crystal  space group  method  volume [Å³ per atom]
Al3InSe10  #1  PET-MAD-S 1.6+D3(BJ) (machine-learned potential)  26